First-principles data

Task: estimate the rVV10 result for a two-dimensional crystal of NiPSe3 (nickel phosphorus triselenide) (C2/m) (number of layers: 1) (remark: not the ground state).
Answer: DOS within ~0.2 eV of EF 0.398 states/eV per atom, electron spin polarization in an energy window around EF -11.70 % and maximum atom-resolved spin moment 1.145 μ_B

Task: estimate the HSE result for a (110) film of Ta8Zn (about 14 Å thick, with Ti for the outermost Ta).
Answer: DOS within ~0.2 eV of EF 0.554 states/eV per atom, electron spin polarization in an energy window around EF -0.34 % and maximum atom-resolved spin moment 1.404 μ_B

Task: estimate the r²SCAN result for the AgNiZr4(101) surface (P4/mcc) (8.2-Å-thick slab).
Answer: DOS within ~0.2 eV of EF 1.192 states/eV per atom

Q: What does vdW-DF2 give for the (100) surface of Hf2Mo3Ge4 (P21/c) (12.8 Å film)?
A: The DOS within ~0.2 eV of EF is 0.701 states/eV per atom.

Q: What does rVV10 give for Ir2PuSi2 (P4/nmm) (remark: not the ground state)?
A: The DOS within ~0.2 eV of EF is 1.568 states/eV per atom, the electron spin polarization in an energy window around EF is 68.96 % and the maximum atom-resolved spin moment is 4.750 μ_B.

Q: What does HSE give for UAsS (I4/mmm)?
A: The DOS within ~0.2 eV of EF is 0.409 states/eV per atom, the electron spin polarization in an energy window around EF is 71.83 % and the maximum atom-resolved spin moment is 2.285 μ_B.
As measured, UAsS (ZrSiS type, P4/nmm) has an ordered moment of 1.2 μB (for U).

Task: estimate the HSE result for the Au4Fe(101) surface (I4/mmm) (8.4-Å-thick slab).
Answer: DOS within ~0.2 eV of EF 0.275 states/eV per atom, electron spin polarization in an energy window around EF -9.53 % and maximum atom-resolved spin moment 3.477 μ_B

Q: What does GGA-PBEsol give for the IrTaCa(100) surface (P4/nmm) (11.1-Å-thick slab)?
A: The DOS within ~0.2 eV of EF is 0.941 states/eV per atom.

Q: What does GGA-PBEsol give for a (11-20) film of Ta3TiC4 (about 8 Å thick ({110} on the underlying cubic axes))?
A: The DOS within ~0.2 eV of EF is 0.351 states/eV per atom.

Task: estimate the HSE result for the CoRh2(10-10) surface (P-3m1) (9.1-Å-thick slab).
Answer: DOS within ~0.2 eV of EF 0.545 states/eV per atom, electron spin polarization in an energy window around EF -17.89 % and maximum atom-resolved spin moment 2.384 μ_B

Task: estimate the HSE result for the AlAg3Au4(110) surface (P4/mmm) (8.4-Å-thick slab).
Answer: DOS within ~0.2 eV of EF 0.242 states/eV per atom

Task: estimate the HSE result for the Ag2YLa(110) surface (P4/mmm) (10.3-Å-thick slab).
Answer: DOS within ~0.2 eV of EF 0.672 states/eV per atom

Task: estimate the SOGGA result for the (10-11) surface of Cu7Al6 (R-3m) (12.4 Å film).
Answer: DOS within ~0.2 eV of EF 0.286 states/eV per atom

Q: What does GGA-PBEsol give for the PdCo2(10-10) surface (P-62m) (7.8-Å-thick slab)?
A: The DOS within ~0.2 eV of EF is 1.177 states/eV per atom, the electron spin polarization in an energy window around EF is -77.07 % and the maximum atom-resolved spin moment is 2.004 μ_B.

Task: estimate the r²SCAN result for the (100) surface of HfZr5N5 (C2/m) (14.5 Å film).
Answer: DOS within ~0.2 eV of EF 0.429 states/eV per atom

Task: estimate the GGA-PBEsol result for the PdLa3(100) surface (Pnma) (10.8-Å-thick slab).
Answer: DOS within ~0.2 eV of EF 1.412 states/eV per atom

Task: estimate the optPBE-vdW result for a (10-10) thin film of Cr2Ti (thickness ≈ 8 Å).
Answer: DOS within ~0.2 eV of EF 1.155 states/eV per atom

Task: estimate the HSE result for a (101) thin film of Zn2RuTi3 (film thickness ~9 Å, {310}-oriented with respect to the parent cubic axes, Hf in place of the outermost Ti).
Answer: DOS within ~0.2 eV of EF 0.363 states/eV per atom, electron spin polarization in an energy window around EF -48.54 % and maximum atom-resolved spin moment 1.217 μ_B

Task: estimate the r²SCAN result for the GaTi3C(110) surface (C2/m) (8.9-Å-thick slab).
Answer: DOS within ~0.2 eV of EF 0.716 states/eV per atom

Task: estimate the SG4 result for the (001) surface of Pd8AuIn2 (C2/m) (12.1 Å film).
Answer: DOS within ~0.2 eV of EF 0.679 states/eV per atom

Q: What does r2SCAN+rVV10 give for the NiPtF2(11-20) surface (R-3m) (8.4-Å-thick slab)?
A: The DOS within ~0.2 eV of EF is 0.348 states/eV per atom, the electron spin polarization in an energy window around EF is -77.44 % and the maximum atom-resolved spin moment is 1.732 μ_B.

Q: What does HSE give for the Rh3W(100) surface (I4/mmm) (9.5-Å-thick slab)?
A: The DOS within ~0.2 eV of EF is 0.521 states/eV per atom.

Task: estimate the GGA-PBEsol result for the Co3RhRu2(11-20) surface (P3m1) (5.2-Å-thick slab).
Answer: DOS within ~0.2 eV of EF 1.311 states/eV per atom, electron spin polarization in an energy window around EF -33.60 % and maximum atom-resolved spin moment 1.914 μ_B

Q: What does HSEsol give for Ru2Mg2P (P4/mbm)?
A: The DOS within ~0.2 eV of EF is 0.226 states/eV per atom.

Task: estimate the GGA-PBEsol result for Ca4AuSnN2 (Amm2).
Answer: DOS within ~0.2 eV of EF 0.282 states/eV per atom

Task: estimate the GGA-PBEsol result for the InAuPdLa(11-20) surface (R3m) (7.1-Å-thick slab).
Answer: DOS within ~0.2 eV of EF 0.609 states/eV per atom

Task: estimate the optB86b-vdW result for the (101) surface of YAg8 (I4/mmm) (7.6 Å film) (remark: doubtful).
Answer: DOS within ~0.2 eV of EF 0.519 states/eV per atom

Q: What does HSE give for the Au4VHf(110) surface (P4/mmm) (9.8-Å-thick slab)?
A: The DOS within ~0.2 eV of EF is 0.374 states/eV per atom, the electron spin polarization in an energy window around EF is -5.56 % and the maximum atom-resolved spin moment is 2.468 μ_B.

Task: estimate the r2SCAN+SOC result for the Zn4AgBa5(101) surface (P4/mmm) (11.8-Å-thick slab).
Answer: DOS within ~0.2 eV of EF 0.845 states/eV per atom

Q: What does r²SCAN give for a (110) thin film of RuZr3O (thickness t ≈ 9 Å (ordered-cell indices), Ti substitution at the outermost Zr sites)?
A: The DOS within ~0.2 eV of EF is 0.836 states/eV per atom.

Task: estimate the HSE result for the (100) surface of ZrTiCu (P4/nmm) (6.1 Å film).
Answer: DOS within ~0.2 eV of EF 0.795 states/eV per atom

Q: What does HSE give for the Ru2YbGe2(100) surface (I4/mmm) (8.4-Å-thick slab) (remark: doubtful)?
A: The DOS within ~0.2 eV of EF is 0.261 states/eV per atom.